DFT results

compound & space group & system & functional & remark & result \\
\hline
rhombohedral Ga4Se3S & R3m, no. 160 & neutral Ga_Se (site 2 of 3), 32-atom supercell, elemental reference states & PET-OMat-S+D3(BJ) (machine-learned potential) & - & formation energy 3.0 eV \\
(010) orthorhombic Ti2CSi surface & Pmc2_1, no. 26 & 4.7 Å thick film & r2SCAN & - & density of states within about 0.2 eV of the Fermi energy 0.838 states/eV per atom \\
monoclinic BiSb3SeTe5 & Cm, no. 8 & - & PBE & - & electron effective mass m* 0.13 mₑ \\
Hf3CN2 & P-3m1 & - & PET-OMAD-S (machine-learned potential) & without LO-TO splitting & highest optical phonon frequency at Γ 629 cm-1 \\
orthorhombic FeNiB2 & Amm2, no. 38 & Ga_Fe, 1-in-6 replacement & PBE & - & cell parameter a 2.993 Å; lattice parameter b 2.977 Å; lattice parameter c 7.365 Å; average nearest-neighbor distance at the 7-coordinate dopant site 2.306 Å; change in average atomic volume 2.486 % \\
(111) L12 Zr3Al surface & - & 5.0 Å thick film & LDA & doubtful: it includes the strain energy of another functional's geometry & surface energy 1.9 J/m2 \\
rhombohedral Y3Pd4 & R-3, no. 148 & Ni_Pd (site 2 of 3), 1-in-16 replacement & r2SCAN & - & cell parameter a 13.21 Å; lattice parameter c 5.700 Å; average nearest-neighbor distance at the 8-coordinate dopant site 2.883 Å; change in average atomic volume -0.568 % \\
(010) monoclinic Ti2Ni2GeSi surface & P2_1/m, no. 11 & 5.5 Å thick film & PBEsol & - & density of states within about 0.2 eV of the Fermi energy 1.191 states/eV per atom \\
hexagonal WAl5 & P6_322, no. 182 & - & revPBE & - & density of states within about 0.4 eV of the Fermi energy 0.186 states/eV per atom \\
Ru2Ir & Immm & (100) surface, 9.5 Å film & PBE & - & vacuum work function 4.6 eV \\
Pb4S2SeTe & R3m & (11-20) surface, 6.6 Å film & BLYP & - & E_vac − E_CBM 3.5 eV \\
PdAuSn8 & - & (010) slab, thickness: approx. 12 Å, indexing: ordered cell, substitution: Sb for outermost Sn & PBEsol & - & average nearest-neighbor distance ⟨dNN⟩ 2.776 Å; thickness t measured between outermost atomic centres 8.934 Å; first-neighbor distance from a substitutional site to the film's host atoms 2.771 Å \\